Computed values

Q: What does optB86b-vdW give for a bilayer of WSiGeN4 (N-Si-N-W-N-Ge-N from the bottom) on WSiGeN4 (N-Ge-N-W-N-Si-N from the bottom) sliding from AbBcBbA BcCaCcB to AbBcBbA CaAbAaC stacking (stacking sequence read from the bottom up, capital letters denote anions) (remark: not checked against measurements)?
A: The shear domain-wall energy per unit length in the FK model is 1.601 eV/nm, the tensile DW energy (FK model) is 2.687 eV/nm and the tensile domain-wall width w from the Frenkel-Kontorova (FK) model is 11.34 nm.